formula & space group & method & remark & energy of formation [eV per atom] \\
\hline
ZrAgGa & Amm2 & WC & doubtful: it includes the strain energy of another functional's geometry & -0.4 \\
RbScSbH & P3m1 & RPA@r²SCAN & - & -0.6 \\
MoFe₄ & I4/m & PBEsol & - & 0.0 \\
TiVC2 & R3m & r²SCAN+rVV10 & - & -0.6 \\